r2SCAN+rVV10 gives a perovskite cell of 8 CaTiO$_{3}$ units with 5 of its titanium atoms replaced by zirconium (single SQS, zero stress, space group P1, pseudocubic axes with a ≤ b ≤ c) (remark: this method missed its lab check; the cell is polar, so this may be a frozen ferroelectric's response) a c-axis soft-mode contribution normalized to the c-axis ionic dielectric constant of 0.09.